Relaxed structures from a DFT study of these cases:
- interstitial P in MoN (Pnma)
- a neutral Mo vacancy in MoN (Pnma)
- P trapped at a vacancy of Mo in MoN (Pnma)
- a neutral N vacancy in MoN (Pnma)
- P trapped at a vacancy of N in MoN (Pnma)
- P migration by the interstitial mechanism in MoN (Pnma); at rest P takes a site of N and pushes that atom out

They can include metastable forms, forms that only their symmetry keeps from distorting, and reference structures, such as a clean host or a free molecule. Many lattices were held, and may come from another functional. Learned potentials proposed many of the starting structures, and made any amorphous part.

A supercell (48 Mo, 48 N and 1 P atoms), relaxed in r2SCAN:
97
Lattice="-5.6243 -8.5706 0 -5.6243 8.5706 0 -5.6243 0 -10.0441" pbc="T T T"
N -12.498 -3.617 -9.664
N -12.589 -0.741 -9.665
N -12.48 2.195 -9.669
N -12.646 4.974 -9.651
N -6.955 -0.699 -9.626
N -7.079 2.157 -9.63
Mo -11.196 -7.716 -9.028
Mo -8.518 0.656 -9.009
Mo -13.983 0.848 -8.974
Mo -8.429 -5.041 -8.917
Mo -14.02 -2.293 -8.95
Mo -8.455 -2.096 -8.932
Mo -8.442 3.614 -8.945
Mo -11.246 -5.053 -8.683
Mo -11.253 0.643 -8.675
Mo -11.302 6.291 -8.717
Mo -11.261 -2.106 -8.638
Mo -11.258 3.624 -8.638
N -9.773 -3.578 -7.97
N -9.814 2.151 -8.005
P -9.77 7.872 -7.954
N -9.753 -6.411 -7.935
N -9.788 -0.745 -7.927
N -9.745 4.968 -7.904
N -12.73 0.729 -7.15
N -6.35 0.692 -7.152
N -7.128 3.539 -7.159
N -12.713 -2.157 -7.071
N -7.119 -2.107 -7.142
N -7.703 0.698 -7.136
N -12.737 3.579 -7.093
Mo -11.246 -3.617 -6.411
Mo -11.273 -0.656 -6.401
Mo -11.262 2.088 -6.433
Mo -11.257 5.026 -6.37
Mo -5.557 2.335 -6.256
Mo -8.424 -6.507 -6.143
Mo -8.438 -3.497 -6.15
Mo -5.623 -0.931 -6.129
Mo -8.535 -0.847 -6.095
Mo -14.022 -0.631 -6.056
Mo -8.515 2.281 -6.128
Mo -8.434 4.94 -6.125
N -9.818 -4.949 -5.426
N -10 -2.19 -5.406
N -9.933 0.728 -5.407
N -9.983 3.589 -5.408
N -9.812 6.389 -5.382
N -4.301 0.715 -5.34
N -6.948 -6.445 -4.6
N -6.942 -3.543 -4.62
N -12.482 -0.704 -4.558
N -6.965 2.116 -4.641
N -6.962 4.968 -4.609
N -7.061 -0.709 -4.542
Mo -8.416 -4.951 -3.895
Mo -8.466 -2.208 -3.854
Mo -8.459 0.768 -3.893
Mo -8.447 3.533 -3.866
Mo -8.399 6.464 -3.854
Mo -2.792 0.673 -3.837
Mo -5.631 -4.972 -3.654
Mo -5.625 -2.115 -3.683
Mo -5.62 3.553 -3.721
Mo -11.252 -2.23 -3.624
Mo -11.234 0.746 -3.602
Mo -5.626 0.692 -3.638
N -4.116 2.132 -2.97
N -9.763 -3.615 -2.873
N -4.12 -3.555 -2.928
N -9.794 -0.747 -2.941
N -4.128 -0.715 -2.913
N -9.783 2.191 -2.897
N -7.099 3.603 -2.161
N -7.112 -7.856 -2.084
N -7.12 -5.017 -2.092
N -7.102 -2.185 -2.133
N -7.112 0.731 -2.081
N -7.103 6.454 -2.054
Mo -5.631 -6.451 -1.354
Mo -5.622 -3.592 -1.373
Mo -5.644 -0.757 -1.417
Mo -5.624 2.203 -1.424
Mo -11.241 -0.655 -1.324
Mo -5.629 5.013 -1.341
Mo -8.429 -3.561 -1.166
Mo -2.825 -0.684 -1.165
Mo -2.853 2.112 -1.153
Mo -8.403 2.231 -1.168
Mo -8.423 -0.783 -1.139
Mo -8.45 4.963 -1.133
N -9.778 0.748 -0.546
N -4.372 0.692 -0.472
N -4.3 -5.012 -0.406
N -9.91 -2.176 -0.42
N -4.303 -2.128 -0.424
N -4.304 3.593 -0.416

A supercell (48 Mo, 48 N and 1 P atoms), relaxed in r2SCAN:
97
Lattice="-5.6243 -8.5706 0 -5.6243 8.5706 0 -5.6243 0 -10.0441" pbc="T T T"
N -12.53 -0.712 -9.651
N -6.965 -0.747 -9.66
N -12.568 -3.567 -9.588
N -12.61 2.131 -9.619
N -6.924 2.112 -9.638
N -12.575 4.99 -9.561
Mo -8.446 -4.976 -8.912
Mo -14.054 -2.085 -8.912
Mo -14.049 0.65 -8.903
Mo -8.429 0.716 -8.943
Mo -8.411 3.484 -8.903
Mo -8.442 -2.22 -8.832
Mo -11.263 -2.18 -8.684
Mo -5.627 0.638 -8.702
Mo -11.223 0.757 -8.671
Mo -11.245 3.505 -8.672
Mo -11.221 6.461 -8.669
Mo -11.239 -4.966 -8.631
N -9.768 -0.734 -7.97
N -9.754 4.963 -7.977
N -9.766 -6.467 -7.94
N -9.787 -3.581 -7.893
N -9.73 2.153 -7.926
N -9.741 7.872 -7.925
N -12.667 0.692 -7.173
N -7.172 0.701 -7.168
N -12.813 -2.099 -7.133
N -6.996 -2.081 -7.144
N -12.758 3.563 -7.138
N -7.111 3.569 -7.143
Mo -5.707 1.998 -6.473
Mo -11.349 -3.402 -6.429
Mo -11.249 -0.761 -6.425
Mo -5.611 -0.631 -6.413
Mo -11.232 2.194 -6.416
Mo -11.25 4.925 -6.425
Mo -8.374 -3.357 -6.28
Mo -8.338 -6.581 -6.167
Mo -8.429 -0.73 -6.224
Mo -8.466 4.935 -6.15
Mo -14.078 -0.652 -6.149
Mo -8.473 2.209 -6.129
N -9.266 -4.972 -5.459
N -9.92 0.694 -5.472
N -9.927 6.417 -5.467
N -10.604 -4.991 -5.426
N -9.931 -2.107 -5.439
N -4.321 0.784 -5.388
N -9.943 3.598 -5.393
N -6.874 -0.682 -4.66
N -6.955 -3.593 -4.646
N -12.63 -0.696 -4.635
N -12.424 2.068 -4.629
N -7.04 2.103 -4.614
N -6.982 5.031 -4.594
Mo -8.393 -1.992 -3.947
Mo -8.438 0.652 -3.935
Mo -2.81 0.727 -3.865
Mo -8.465 3.651 -3.873
Mo -8.462 6.363 -3.918
Mo -8.259 -5.264 -3.761
Mo -11.304 -2.028 -3.66
Mo -11.232 0.637 -3.651
Mo -5.598 -4.937 -3.608
Mo -5.631 -2.193 -3.649
Mo -5.628 0.745 -3.619
Mo -5.779 3.449 -3.556
P -9.739 -3.619 -2.979
N -4.151 -0.719 -2.959
N -9.764 2.124 -2.954
N -4.13 -3.535 -2.862
N -9.732 -0.697 -2.889
N -4.163 2.124 -2.899
N -7.128 -7.86 -2.111
N -7.121 -2.115 -2.095
N -7.111 0.716 -2.104
N -7.108 6.431 -2.096
N -7.003 -4.98 -1.989
N -7.204 3.579 -2.015
Mo -5.602 -6.492 -1.394
Mo -5.629 -3.485 -1.358
Mo -5.624 -0.751 -1.401
Mo -11.262 -0.665 -1.377
Mo -5.642 2.179 -1.329
Mo -5.681 4.946 -1.273
Mo -2.8 2.22 -1.171
Mo -8.439 -0.667 -1.141
Mo -2.823 -0.732 -1.132
Mo -8.456 2.076 -1.095
Mo -8.455 5.074 -1.095
Mo -8.421 -3.623 -1.03
N -4.297 -4.981 -0.427
N -9.909 -2.125 -0.418
N -4.302 -2.129 -0.351
N -9.942 0.676 -0.368
N -4.291 0.75 -0.446
N -4.304 3.544 -0.353

A supercell (48 Mo, 48 N and 1 P atoms), relaxed in r2SCAN:
97
Lattice="-5.6243 -8.5706 0 -5.6243 8.5706 0 -5.6243 0 -10.0441" pbc="T T T"
N -12.606 -3.537 -9.664
N -12.534 4.981 -9.658
N -12.545 -0.711 -9.606
N -6.991 -0.718 -9.638
N -12.619 2.156 -9.609
N -6.909 2.163 -9.646
Mo -8.435 -4.937 -8.912
Mo -8.435 -2.204 -8.941
Mo -14.063 -2.083 -8.889
Mo -14.064 0.675 -8.919
Mo -8.426 0.784 -8.936
Mo -8.428 3.548 -8.94
Mo -11.259 -4.899 -8.745
Mo -11.222 -2.181 -8.679
Mo -11.243 0.778 -8.668
Mo -11.22 3.519 -8.671
Mo -11.273 6.46 -8.743
Mo -5.623 0.664 -8.647
N -9.809 -6.363 -8.009
N -9.758 -0.681 -7.991
N -9.752 5.016 -7.982
N -9.735 -3.578 -7.918
N -9.729 2.124 -7.917
N -9.779 7.805 -7.935
N -12.632 -2.197 -7.192
N -7.192 -2.191 -7.153
N -7.175 0.72 -7.238
N -12.648 3.604 -7.192
N -7.184 3.603 -7.157
N -12.748 0.716 -7.132
Mo -5.728 -0.963 -6.471
Mo -5.707 2.366 -6.51
Mo -11.244 -3.61 -6.408
Mo -11.236 -0.651 -6.439
Mo -11.233 2.075 -6.411
Mo -11.245 5.01 -6.44
Mo -8.328 -6.204 -6.152
Mo -13.951 -0.955 -6.168
Mo -8.439 5.032 -6.183
Mo -8.445 -3.607 -6.134
Mo -8.451 -0.648 -6.145
Mo -8.449 2.074 -6.111
N -9.922 -2.139 -5.466
P -3.964 0.705 -5.5
N -9.917 3.585 -5.464
N -9.952 -5.009 -5.386
N -9.924 0.694 -5.393
N -5.525 0.715 -5.428
N -9.948 6.39 -5.395
N -6.87 -6.398 -4.585
N -6.958 -3.583 -4.62
N -12.55 -0.726 -4.594
N -6.919 5.005 -4.636
N -7.021 -0.819 -4.539
N -7.086 2.215 -4.485
Mo -8.462 -2.124 -3.912
Mo -8.439 0.645 -3.871
Mo -8.456 3.654 -3.92
Mo -8.428 6.356 -3.863
Mo -8.424 -5.031 -3.843
Mo -2.699 0.824 -3.736
Mo -5.612 -4.939 -3.632
Mo -5.627 -2.185 -3.631
Mo -11.241 -2.128 -3.628
Mo -11.211 0.663 -3.605
Mo -5.634 3.552 -3.613
Mo -5.702 0.727 -3.444
N -9.775 -3.593 -2.932
N -4.125 -3.558 -2.869
N -9.749 -0.744 -2.873
N -4.156 -0.713 -2.908
N -4.166 2.146 -2.862
N -9.758 2.153 -2.947
N -7.121 -5.001 -2.094
N -7.137 -2.152 -2.107
N -7.138 3.589 -2.1
N -7.127 6.421 -2.092
N -7.006 -7.87 -1.993
N -7.149 0.703 -2.005
Mo -5.607 -6.382 -1.386
Mo -5.639 -3.577 -1.376
Mo -11.249 -0.771 -1.368
Mo -5.631 5.001 -1.386
Mo -5.643 -0.762 -1.344
Mo -5.647 2.19 -1.33
Mo -2.805 2.077 -1.163
Mo -8.45 -3.538 -1.123
Mo -8.443 -0.771 -1.102
Mo -2.831 -0.66 -1.125
Mo -8.454 2.189 -1.093
Mo -8.439 4.959 -1.139
N -4.314 -4.963 -0.389
N -4.282 -2.151 -0.435
N -9.936 -2.145 -0.38
N -9.915 0.693 -0.428
N -4.346 0.738 -0.412
N -4.284 3.538 -0.435

A supercell (48 Mo, 48 N and 1 P atoms), relaxed in r2SCAN:
97
Lattice="-5.6243 -8.5706 0 -5.6243 8.5706 0 -5.6243 0 -10.0441" pbc="T T T"
N -12.533 -3.569 -9.707
N -6.93 -0.702 -9.656
N -12.567 2.185 -9.657
N -12.586 -0.73 -9.597
N -6.944 2.137 -9.589
N -12.54 5.018 -9.616
Mo -14.024 -2.247 -8.959
Mo -14.033 0.768 -8.963
Mo -8.414 -4.986 -8.945
Mo -8.42 -2.087 -8.929
Mo -8.438 0.668 -8.894
Mo -8.424 3.603 -8.936
Mo -5.661 0.702 -8.751
Mo -11.251 -4.901 -8.685
Mo -11.219 -2.178 -8.651
Mo -11.238 0.773 -8.67
Mo -11.242 6.466 -8.672
Mo -11.22 3.523 -8.647
N -9.743 -6.199 -8.053
N -9.573 7.669 -8.087
N -9.77 -0.689 -7.95
N -9.766 4.99 -7.951
N -9.725 -3.557 -7.944
N -9.724 2.12 -7.944
N -12.669 -2.192 -7.14
N -7.176 -2.162 -7.133
N -12.705 0.719 -7.128
N -7.129 0.691 -7.132
N -12.689 3.565 -7.129
N -7.172 3.599 -7.144
P -9.839 -7.951 -6.912
Mo -11.245 -3.622 -6.403
Mo -11.228 -0.65 -6.428
Mo -11.228 2.067 -6.397
Mo -11.25 5.036 -6.433
Mo -5.693 2.339 -6.335
Mo -8.444 -3.619 -6.154
Mo -5.749 -0.936 -6.225
Mo -8.45 2.072 -6.158
Mo -8.357 -6.298 -6.139
Mo -13.954 -0.913 -6.146
Mo -8.468 -0.658 -6.127
Mo -8.441 5.001 -6.118
N -9.931 -2.156 -5.459
N -9.933 3.568 -5.462
N -9.933 -5.005 -5.378
N -9.938 0.714 -5.382
N -9.922 6.416 -5.386
N -4.607 0.742 -5.184
N -6.936 -6.429 -4.571
N -6.936 -3.574 -4.644
N -12.539 -0.715 -4.629
N -6.956 2.159 -4.612
N -6.947 4.995 -4.578
N -7.008 -0.717 -4.513
Mo -8.43 -4.945 -3.869
Mo -8.452 -2.209 -3.911
Mo -2.83 0.655 -3.882
Mo -8.451 0.781 -3.867
Mo -8.45 3.515 -3.911
Mo -8.429 6.495 -3.857
Mo -5.619 -4.919 -3.623
Mo -5.626 -2.184 -3.637
Mo -11.241 -2.093 -3.619
Mo -11.248 0.654 -3.622
Mo -5.624 3.504 -3.62
Mo -5.676 0.775 -3.507
N -9.797 -3.582 -2.917
N -4.087 -3.555 -2.916
N -9.722 -0.72 -2.913
N -4.175 -0.715 -2.896
N -4.093 2.141 -2.89
N -9.811 2.156 -2.908
N -7.139 -7.872 -2.129
N -7.11 -4.985 -2.081
N -7.136 -2.166 -2.126
N -7.139 3.559 -2.124
N -7.11 6.463 -2.071
N -7.163 0.742 -2.015
Mo -5.64 -6.47 -1.368
Mo -5.62 -3.534 -1.376
Mo -5.647 -0.752 -1.359
Mo -11.245 -0.665 -1.362
Mo -5.638 4.977 -1.394
Mo -5.63 2.203 -1.334
Mo -8.446 -3.537 -1.154
Mo -8.437 -0.774 -1.111
Mo -2.827 -0.651 -1.135
Mo -2.817 2.094 -1.117
Mo -8.452 2.221 -1.123
Mo -8.435 4.98 -1.123
N -4.339 -4.963 -0.413
N -9.966 -2.156 -0.41
N -4.276 -2.13 -0.417
N -9.881 0.72 -0.43
N -4.338 0.724 -0.4
N -4.276 3.575 -0.418

A supercell (48 Mo, 48 N and 1 P atoms), relaxed in r2SCAN:
97
Lattice="-5.6243 -8.5706 0 -5.6243 8.5706 0 -5.6243 0 -10.0441" pbc="T T T"
N -12.418 2.022 -9.769
N -12.184 5.02 -9.814
N -6.964 -0.686 -9.674
N -12.633 -3.541 -9.621
N -12.521 -0.734 -9.633
N -6.905 2.16 -9.614
P -8.99 -5.553 -9.309
Mo -14.08 -2.092 -8.938
Mo -8.591 -1.775 -8.901
Mo -14.018 0.576 -8.928
Mo -8.417 0.82 -8.922
Mo -8.45 3.569 -8.901
Mo -11.187 3.387 -8.772
Mo -11.23 6.551 -8.705
Mo -11.323 -4.849 -8.606
Mo -11.296 -2.211 -8.621
Mo -5.643 0.641 -8.642
Mo -11.225 0.792 -8.643
Mo -7.754 -3.966 -8.366
N -9.832 -6.44 -8.059
N -9.773 5.01 -7.98
N -9.778 -3.5 -7.865
N -9.868 -0.634 -7.876
N -9.729 2.147 -7.868
N -9.751 7.874 -7.909
N -12.77 0.72 -7.167
N -12.761 -2.155 -7.078
N -7.167 -2.062 -7.125
N -7.131 0.728 -7.087
N -7.166 3.603 -7.126
N -12.617 3.478 -6.884
Mo -11.291 -3.613 -6.355
Mo -5.636 -0.765 -6.38
Mo -11.289 -0.657 -6.38
Mo -5.663 2.204 -6.411
Mo -11.256 5.06 -6.449
Mo -11.24 2.015 -6.326
Mo -8.445 -0.735 -6.151
Mo -8.424 -6.483 -6.121
Mo -14.082 -0.674 -6.142
Mo -8.458 2.189 -6.11
Mo -8.48 4.96 -6.149
Mo -8.512 -3.514 -5.979
N -4.339 0.737 -5.457
N -9.891 -5.029 -5.425
N -9.972 -2.114 -5.403
N -9.892 0.682 -5.394
N -9.986 3.577 -5.426
N -9.93 6.415 -5.423
N -6.923 -6.463 -4.593
N -6.964 -3.541 -4.564
N -12.628 -0.713 -4.594
N -6.896 -0.716 -4.618
N -6.965 2.163 -4.611
N -6.944 4.981 -4.606
Mo -8.405 -5.062 -3.884
Mo -8.424 -2.036 -3.863
Mo -8.413 0.668 -3.895
Mo -2.822 0.761 -3.897
Mo -8.445 3.633 -3.863
Mo -8.435 6.359 -3.893
Mo -11.252 0.655 -3.669
Mo -5.599 0.761 -3.657
Mo -5.616 3.505 -3.687
Mo -5.615 -4.956 -3.604
Mo -5.613 -2.189 -3.641
Mo -11.244 -2.098 -3.643
N -9.722 -3.576 -2.992
N -4.131 -0.727 -2.958
N -9.783 2.116 -2.963
N -9.742 -0.693 -2.882
N -4.097 2.168 -2.904
N -4.118 -3.559 -2.835
N -7.17 -7.859 -2.126
N -7.075 -4.981 -2.09
N -7.141 -2.122 -2.108
N -7.058 0.698 -2.12
N -7.152 3.569 -2.114
N -7.108 6.424 -2.108
Mo -5.578 4.94 -1.497
Mo -5.649 -6.535 -1.421
Mo -5.656 -3.457 -1.375
Mo -11.268 -0.655 -1.39
Mo -5.625 -0.75 -1.414
Mo -5.61 2.2 -1.409
Mo -2.829 -0.741 -1.156
Mo -8.415 2.026 -1.232
Mo -8.445 -3.607 -1.119
Mo -8.426 -0.671 -1.139
Mo -2.793 2.217 -1.121
Mo -8.386 5.093 -1.085
N -9.906 -2.103 -0.469
N -4.458 -5.008 -0.442
N -4.331 -2.132 -0.376
N -9.969 0.655 -0.393
N -4.287 0.747 -0.443
N -4.284 3.543 -0.44

A supercell (48 Mo, 48 N and 1 P atoms), relaxed in r2SCAN:
97
Lattice="-5.6243 -8.5706 0 -5.6243 8.5706 0 -5.6243 0 -10.0441" pbc="T T T"
N -12.562 -0.71 -9.661
N -11.591 2.133 -9.654
N -6.934 2.133 -9.675
P -13.177 2.159 -9.685
N -12.566 4.973 -9.658
N -12.573 -3.576 -9.597
N -6.953 -0.728 -9.594
Mo -8.439 -2.16 -8.893
Mo -14.066 -2.143 -8.902
Mo -8.407 0.764 -8.944
Mo -8.403 3.506 -8.941
Mo -11.229 -5.087 -8.678
Mo -14.13 0.415 -8.683
Mo -5.623 0.787 -8.656
Mo -8.486 -4.71 -8.631
Mo -11.271 -2.095 -8.621
Mo -11.137 0.509 -8.607
Mo -11.143 3.747 -8.581
Mo -11.26 6.354 -8.642
N -9.761 -6.437 -7.873
N -9.921 -3.487 -7.895
N -9.7 -0.751 -7.904
N -9.708 2.143 -7.883
N -9.699 5.012 -7.907
N -9.911 7.762 -7.892
N -7.136 3.549 -7.154
N -7.118 -2.164 -7.139
N -12.746 -2.132 -7.086
N -12.688 0.704 -7.139
N -7.125 0.72 -7.089
N -12.672 3.587 -7.065
Mo -11.29 -3.632 -6.375
Mo -5.66 -0.761 -6.373
Mo -11.226 2.096 -6.417
Mo -5.646 2.187 -6.389
Mo -11.237 -0.691 -6.331
Mo -11.237 5.062 -6.326
Mo -8.438 -6.482 -6.184
Mo -8.452 -3.538 -6.173
Mo -8.437 -0.824 -6.154
Mo -14.076 -0.657 -6.19
Mo -8.434 4.988 -6.165
Mo -8.452 2.198 -6.122
N -9.902 -5.019 -5.456
N -4.335 0.726 -5.456
N -9.957 -2.165 -5.389
N -9.878 0.667 -5.439
N -9.95 3.612 -5.431
N -9.887 6.446 -5.389
N -6.915 -6.448 -4.631
N -7.006 -3.518 -4.616
N -12.636 -0.743 -4.618
N -6.94 -0.704 -4.604
N -6.942 2.156 -4.59
N -6.935 4.959 -4.598
Mo -8.417 -5.055 -3.945
Mo -8.43 0.717 -3.893
Mo -2.805 0.767 -3.922
Mo -8.449 -2.034 -3.826
Mo -8.447 3.574 -3.846
Mo -8.437 6.307 -3.847
Mo -11.286 0.635 -3.652
Mo -5.593 0.682 -3.686
Mo -5.602 3.602 -3.7
Mo -5.658 -4.919 -3.641
Mo -5.628 -2.157 -3.649
Mo -11.255 -2.13 -3.63
N -9.964 2.143 -3.13
N -4.091 2.154 -2.968
N -9.728 -3.564 -2.943
N -4.166 -3.57 -2.893
N -9.795 -0.7 -2.902
N -4.101 -0.746 -2.945
N -7.146 -7.861 -2.107
N -7.098 -5.003 -2.098
N -7.121 -2.12 -2.113
N -7.047 0.697 -2.125
N -7.104 3.578 -2.136
N -7.083 6.396 -2.089
Mo -8.522 2.081 -1.611
Mo -5.536 2.168 -1.557
Mo -5.621 -6.478 -1.37
Mo -5.632 -3.526 -1.372
Mo -11.266 -0.68 -1.376
Mo -5.616 -0.747 -1.392
Mo -5.615 4.949 -1.39
Mo -8.417 -3.565 -1.111
Mo -2.799 -0.787 -1.106
Mo -8.45 -0.728 -1.148
Mo -2.793 2.177 -1.146
Mo -8.45 5.054 -1.149
N -4.318 -4.982 -0.453
N -4.202 0.658 -0.508
N -4.23 3.633 -0.458
N -9.936 -2.148 -0.413
N -4.325 -2.142 -0.366
N -9.93 0.688 -0.413

A supercell (48 Mo, 48 N and 1 P atoms), relaxed in r2SCAN:
97
Lattice="-5.6243 -8.5706 0 -5.6243 8.5706 0 -5.6243 0 -10.0441" pbc="T T T"
N -12.566 -3.592 -9.663
N -12.51 5.021 -9.679
N -12.54 -0.727 -9.636
N -6.975 -0.718 -9.627
N -6.9 2.147 -9.642
N -12.611 2.159 -9.633
Mo -8.399 -4.883 -8.958
Mo -14.018 -2.147 -8.966
Mo -14.038 0.662 -8.976
Mo -8.428 -2.174 -8.947
Mo -8.431 0.765 -8.902
Mo -8.426 3.513 -8.942
Mo -5.665 0.676 -8.786
Mo -11.239 -4.919 -8.693
Mo -11.221 -2.183 -8.661
Mo -11.238 0.773 -8.674
Mo -11.221 3.526 -8.66
Mo -11.256 6.435 -8.685
N -9.637 -6.237 -8.098
N -9.76 -0.683 -7.986
N -9.754 4.984 -7.989
N -9.672 7.601 -8.025
N -9.731 -3.558 -7.92
N -9.736 2.122 -7.924
N -7.178 3.599 -7.154
N -12.685 -2.157 -7.138
N -7.177 -2.163 -7.148
N -12.706 0.718 -7.135
N -7.123 0.723 -7.142
N -12.675 3.596 -7.143
P -9.841 -7.782 -6.959
Mo -11.247 -3.611 -6.417
Mo -11.23 -0.648 -6.436
Mo -11.226 2.072 -6.409
Mo -11.246 5.045 -6.443
Mo -5.693 -0.914 -6.314
Mo -5.74 2.353 -6.269
Mo -8.454 -0.648 -6.174
Mo -8.443 5.034 -6.169
Mo -8.335 -6.252 -6.147
Mo -8.445 -3.587 -6.125
Mo -13.985 -0.854 -6.15
Mo -8.464 2.083 -6.136
N -9.93 -2.137 -5.467
N -9.93 3.587 -5.469
N -9.926 -5.005 -5.386
N -9.941 0.697 -5.394
N -9.936 6.415 -5.394
N -4.58 0.707 -5.199
N -6.902 -6.434 -4.613
N -6.958 -3.573 -4.603
N -12.571 -0.716 -4.599
N -6.95 -0.727 -4.607
N -6.927 4.996 -4.636
N -7.004 2.142 -4.546
Mo -8.431 -5.072 -3.866
Mo -8.444 -2.091 -3.924
Mo -8.452 0.642 -3.878
Mo -2.825 0.767 -3.893
Mo -8.445 3.633 -3.924
Mo -8.432 6.366 -3.881
Mo -11.248 -2.155 -3.654
Mo -5.621 -4.985 -3.644
Mo -5.622 -2.14 -3.623
Mo -11.246 0.693 -3.615
Mo -5.62 3.549 -3.621
Mo -5.68 0.707 -3.538
N -9.739 -3.578 -2.945
N -4.141 -3.577 -2.906
N -9.771 -0.749 -2.895
N -4.118 -0.706 -2.922
N -4.148 2.122 -2.884
N -9.753 2.153 -2.95
N -7.109 -7.857 -2.11
N -7.138 -5.026 -2.103
N -7.107 -2.146 -2.108
N -7.104 3.581 -2.108
N -7.142 6.426 -2.112
N -7.187 0.694 -2.047
Mo -5.619 -6.403 -1.385
Mo -5.637 -3.625 -1.398
Mo -11.262 -0.752 -1.376
Mo -5.632 -0.692 -1.361
Mo -5.644 2.108 -1.359
Mo -5.628 5.047 -1.405
Mo -8.436 4.963 -1.165
Mo -8.446 -3.555 -1.13
Mo -8.441 -0.791 -1.135
Mo -2.828 -0.664 -1.127
Mo -2.813 2.079 -1.146
Mo -8.446 2.206 -1.121
N -4.296 -2.16 -0.451
N -9.893 0.696 -0.466
N -4.295 3.546 -0.452
N -4.32 -4.958 -0.395
N -9.95 -2.159 -0.398
N -4.323 0.731 -0.387

A supercell (48 Mo, 48 N and 1 P atoms), relaxed in r2SCAN:
97
Lattice="-5.6243 -8.5706 0 -5.6243 8.5706 0 -5.6243 0 -10.0441" pbc="T T T"
N -12.568 -3.574 -9.63
N -12.557 -0.715 -9.625
N -12.557 2.146 -9.622
N -12.567 5.005 -9.633
N -7.026 -0.708 -9.541
N -7.028 2.139 -9.543
Mo -8.424 -4.988 -8.897
Mo -8.453 -2.173 -8.926
Mo -14.048 -2.15 -8.896
Mo -14.049 0.714 -8.936
Mo -8.466 0.717 -8.921
Mo -8.454 3.601 -8.925
Mo -11.254 -2.169 -8.701
Mo -5.63 0.718 -8.662
Mo -11.254 3.603 -8.7
Mo -11.241 -4.998 -8.628
Mo -11.234 0.712 -8.646
Mo -11.241 6.424 -8.628
N -9.753 -6.448 -7.959
N -9.758 -0.758 -7.971
N -9.761 2.188 -7.971
N -9.755 7.878 -7.96
N -9.743 -3.569 -7.92
N -9.743 4.999 -7.919
N -12.775 0.713 -7.166
N -7.066 -2.19 -7.134
N -12.774 -2.11 -7.126
N -7.132 0.715 -7.125
N -12.775 3.54 -7.126
N -7.065 3.619 -7.134
Mo -11.227 -0.751 -6.458
Mo -11.228 2.18 -6.459
Mo -11.248 -3.468 -6.401
Mo -5.631 -0.673 -6.42
Mo -5.631 2.102 -6.418
Mo -11.249 4.897 -6.398
Mo -8.498 -6.477 -6.166
Mo -8.389 -0.83 -6.173
Mo -14.123 -0.666 -6.165
Mo -8.388 2.26 -6.173
Mo -8.431 4.986 -6.153
Mo -8.431 -3.558 -6.149
N -9.625 0.714 -5.704
N -9.943 -4.979 -5.461
N -9.944 6.408 -5.461
N -9.922 -2.124 -5.391
N -4.358 0.714 -5.39
N -9.922 3.552 -5.39
N -7.032 -6.441 -4.677
N -12.662 -0.701 -4.672
N -6.903 -3.65 -4.606
N -6.913 -0.765 -4.64
P -11.723 0.711 -4.598
N -6.914 2.194 -4.634
N -6.902 5.079 -4.613
Mo -8.334 0.714 -4.053
Mo -8.449 -5.013 -3.908
Mo -8.365 -2.209 -3.93
Mo -8.365 3.647 -3.93
Mo -8.45 6.431 -3.908
Mo -2.899 0.723 -3.822
Mo -5.571 -5.062 -3.597
Mo -5.6 -2.168 -3.614
Mo -11.196 -2.091 -3.601
Mo -5.64 0.708 -3.625
Mo -5.601 3.609 -3.613
N -9.744 -3.56 -2.917
N -4.126 -3.581 -2.917
N -9.463 -0.869 -2.925
N -4.162 -0.699 -2.908
N -4.171 2.13 -2.908
N -9.455 2.297 -2.928
Mo -10.607 0.718 -2.728
N -7.159 -4.998 -2.104
N -7.088 -2.16 -2.079
N -7.159 0.714 -2.104
N -7.088 3.594 -2.079
N -7.159 6.425 -2.104
N -7.043 -7.855 -1.992
Mo -5.624 -3.584 -1.379
Mo -5.656 -0.672 -1.396
Mo -5.657 2.103 -1.397
Mo -5.622 5.014 -1.377
Mo -5.743 -6.183 -1.082
Mo -8.44 -3.558 -1.117
Mo -8.44 -0.757 -1.084
Mo -2.846 -0.678 -1.12
Mo -2.847 2.107 -1.121
Mo -8.438 2.188 -1.083
Mo -8.441 4.988 -1.118
Mo -5.743 7.614 -1.084
N -4.269 -4.961 -0.362
N -9.893 -2.18 -0.361
N -4.323 -2.141 -0.426
N -9.974 0.716 -0.379
N -4.337 0.715 -0.397
N -4.323 3.571 -0.425
